Calculated properties

Crystal	System	Theory	Remark	(+1/-1) charge transition level above the a-HfO$_2$ VBM [eV]
interstitial-type H defect near the boundary of non-crystalline HfO$_2$ on non-crystalline SiO$_2$	4.0 Å inside a-HfO$_2$ from interface 2, coordinated by 1 O (q = +1) or 3 Hf (q = -1)	TASK	one site in one model; its depth differs with its charge; the same calculation in HSE06 missed its lab check	3.42